Si vacancy near the interface of HfO2/SiO2 on Si (001), 7.2 Å from interface 1 into the Si, upper (001) Si face in contact with SiO2, 4×Si bonds at the site, EF at Si valence-band top, chemical potential from Si by hybrid DFT (HSE06) (remark: one site in one model; the defect moves or rebonds away from this site; not checked against measurements) → formation energy of the -1 charge state 4.72 eV
Co/Si-terminated CoSi2(110) with adsorbed CH2C(CH)N by RPBE//rev-vdW-DF2 (remark: the same calculation in rev-vdW-DF2 missed its lab check) → E_f [CH4(g)/NH3(g)/H2(g) reference] 4.02 eV
Si on Hf's site near the interface of Hf0.5Zr0.5O2/SiO2 on Si(001), 0.9 Å into the amorphous Hf0.5Zr0.5O2 from interface 2, the first interface of SiO2 with Hf0.5Zr0.5O2, at a site bonded to 6 O, Fermi level at the VBM of Si, against Si and hcp Hf by HISS (remark: one site in one model; not converged with the cell's size; a hybrid's energy for a metal is a doubtful reference; not checked against measurements) → formation energy of the 0 charge state 2.18 eV
adsorbed CH2CH(CH2)NC(CH2)NC(CH2)CH2 on Ni–Si-terminated NiSi(010) (lattice constants ordered b < a < c) by optB88-vdW//rev-vdW-DF2 (remark: the same calculation in rev-vdW-DF2 missed its lab check) → E_f [CH4(g)/NH3(g)/H2(g) reference] 6.16 eV
near-interface O vacancy in SiO2/Ge(001), 1.7 Å into the amorphous SiO2 from interface 2, at a site bonded to 2 Si, Fermi level at the VBM of Ge, against O2 molecules by DFT (r2SCAN) (remark: one site in one model; not checked against measurements) → formation energy of the 0 charge state 5.70 eV
CH3O on CH3-precovered Ru(0001) (5.9 CH3/nm²), in-plane cell area 1.02 nm² by r²SCAN+rVV10//rev-vdW-DF2 (remark: the same calculation in rev-vdW-DF2 missed its lab check on clean surfaces) → E_f [CH4(g)/H2O(g)/H2(g) reference] 0.78 eV, ΔE_ads relative to the clean surface (positive = weaker adsorption) 0.46 eV
atomic Si adsorbed on Si-terminated MnP-type RhSi(011) (axes b < a < c) precovered with 13.9 F per nm², in-plane cell area 1.58 nm² by optB88-vdW//rev-vdW-DF2 (remark: the same calculation in rev-vdW-DF2 missed its lab check on clean surfaces; the surface itself rearranges; the layer rearranges into a lower form than its reference; the layer has a lower arrangement that the search missed; the search may have missed a lower arrangement of the layer; may include a further rebuilding of the surface; the layer is metastable) → formation energy (reference species: SiH4(g), H2(g)) -0.31 eV, ΔE_ads relative to the clean surface (positive = weaker adsorption) 0.16 eV
Al(C2H5)(dmap) adsorbed on Al-terminated Ni2Al3(10-11), dmap: 1-dimethylamino-2-propoxide by r²SCAN+rVV10//rev-vdW-DF2 (remark: the same calculation in rev-vdW-DF2 missed its lab check) → formation energy referenced to solid Al and gas-phase CH4, H2O, NH3 and H2 3.33 eV
CH3CH2CH adsorbed on Si-terminated Mo5Si3(110) by optB88-vdW//rev-vdW-DF2 (remark: the same calculation in rev-vdW-DF2 missed its lab check) → formation energy (reference species: CH4(g), H2(g)) 1.69 eV
ZrCl adsorbed on Al-terminated D023-ZrAl3(110) by RPBE//rev-vdW-DF2 (remark: the same calculation in rev-vdW-DF2 missed its lab check) → E_form (ref. Zr(s), HCl(g), H2(g)) -2.04 eV
Si monovacancy in the vicinity of the Si0.75Ge0.25(110)/SiO2 interface with Si0.75Ge0.25 biaxially strained to the Si lattice parameter, d = 0.8 Å from interface 2 into Si0.75Ge0.25, O_1Si_3 coordination, Fermi level at the Si0.75Ge0.25 valence-band maximum, Si reference by HISS (remark: one site in one model; includes a wider rearrangement of the stack; its rebonding leaves an atom further out short of a bond; not converged with the cell's size; not checked against measurements) → formation energy of the +2 charge state 3.71 eV
H adatom on Ir(211) at an hfac precoverage of 1.6×10¹⁴ cm⁻², 1.82 nm² cell, hfac: hexafluoroacetylacetonate by RPBE//rev-vdW-DF2 (remark: the same calculation in rev-vdW-DF2 missed its lab check on clean surfaces) → formation energy referenced to gas-phase H2 -0.60 eV
oxygen vacancy near the interface between amorphous Al2O3 and ZnO(11-20), 0.5 Å into the amorphous Al2O3 from interface 1, at a site bonded to 2 Al + 1 Zn, Fermi level at the VBM of ZnO, against O2 molecules by HISS (remark: one site in one model; not checked against measurements) → formation energy of the 0 charge state 6.27 eV
Al/Ru-terminated RuAl(110) with adsorbed Al(C2H5)Cl by r²SCAN+rVV10//rev-vdW-DF2 (remark: the same calculation in rev-vdW-DF2 missed its lab check; the slab's lower magnetic state isn't used) → formation energy relative to Al(s), CH4(g), HCl(g) and H2(g) -1.68 eV
Si vacancy defect near the (001) Si/Al2O3 interface, 0.4 Å into the Si from interface 2, the lower (001) face of Si against Al2O3, at a site bonded to 2 O + 2 Si, Fermi level at the VBM of Si, against Si by HISS (remark: one site in one model; includes a wider rearrangement of the stack; the carrier is trapped on other atoms nearby; its rebonding leaves an atom further out short of a bond; not converged with the cell's size; not checked against measurements) → formation energy of the +1 charge state 3.50 eV
O_i in the interfacial region of SiO2 on Si(110), 5.7 Å into the amorphous SiO2 from interface 2, bonded to 1 H + 1 O at charge 0, bonded to 1 H + 1 Si at charge -2, Fermi level at the VBM of Si, against O2 molecules by HISS (remark: one site in one model; the defect moves or rebonds away from this site; not checked against measurements) → formation energy of the 0 charge state 1.34 eV, formation energy of the -1 charge state 2.63 eV
PF2 adsorbed on the (110) facet of tetragonal-phase MoSi2 terminated by molybdenum and silicon by r²SCAN+rVV10//rev-vdW-DF2 (remark: the same calculation in rev-vdW-DF2 missed its lab check; some starts fell apart, so it may be short-lived) → E_f [HF(g)/PH3(g)/H2(g) reference] -1.93 eV
single F-for-O substitution in an amorphous oxide with cation composition In:Ga:Zn = 10:1:1, where the host O had bonds of 2.03 Å to Zn and 2.13, 2.16 and 2.37 Å to In, Fermi level at the bottom of the conduction band, with respect to 1/2 F2 and 1/2 O2 by DFT (r2SCAN) (remark: a learned potential made the glass; not checked against measurements; one site in one model; includes a lasting rearrangement of the glass) → energy required to form the defect in charge state +1 -1.62 eV
interstitial H near the interface of Si3N4 on the polar faces of GaN, 2.3 Å into the GaN from interface 1, the Ga face, (0001), of GaN against Si3N4, bonded to 1 N at charge +1, bonded to 2 Ga at charge -1, Fermi level at the VBM of GaN, against H2 molecules by DFT (r2SCAN) (remark: one site in one model; not checked against measurements) → formation energy of the +1 charge state -0.20 eV, formation energy of the 0 charge state 2.87 eV, formation energy of the -1 charge state 4.23 eV
CHCC adsorbed on Al/Cu-terminated η2-CuAl(001) (axes b < c < a) by r²SCAN+rVV10//rev-vdW-DF2 (remark: the same calculation in rev-vdW-DF2 missed its lab check) → formation energy (reference species: CH4(g), H2(g)) 5.48 eV
Zn_Hf point defect close to the interface of amorphous HfO2 on amorphous InGaZn4O7, d = 1.0 Å from interface 2 (a-HfO2 side), 7-coordinated by O, EF = EV of a-InGaZn4O7, reservoirs hcp Zn and hcp Hf by DFT (r2SCAN) (remark: one site in one model; not checked against measurements) → formation energy of the 0 charge state 9.51 eV, formation energy of the -1 charge state 10.57 eV
Ga-site vacancy close to the HfO2/GaN(0001) interface, 6.1 Å from interface 1 on the GaN side, GaN (0001) (Ga face) meets HfO2, 4 N bonded site, EF − E_VBM(GaN) = 0, elemental reference α-Ga by hybrid DFT (HSE06) (remark: one site in one model; the defect moves or rebonds away from this site; a hybrid's energy for a metal is a doubtful reference; not checked against measurements) → formation energy of the +3 charge state 4.58 eV, formation energy of the +2 charge state 5.81 eV
Cl on O's site in amorphous Ga-Zn oxide (Ga:Zn = 2:1), at an O site originally bonded to Ga at 1.82 Å, Ga at 1.84 Å, Zn at 1.95 Å, Fermi level at the conduction band minimum, against ½Cl2 and ½O2 by DFT (r2SCAN) (remark: a learned potential made the glass; not checked against measurements; one site in one model) → energy required to form the defect in charge state +1 2.33 eV
V_Si near the interface of HfO2-capped SiO2 on Si0.5Ge0.5(001) strained to Si, 7.4 Å into the Si0.5Ge0.5 from interface 1, the upper (001) face of Si0.5Ge0.5 against SiO2, at a site bonded to 4 Si, Fermi level at the VBM of Si0.5Ge0.5, against Si by HISS (remark: one site in one model; a nearby site is lower; a lower state of another sort isn't counted; not checked against measurements) → formation energy of the 0 charge state 4.46 eV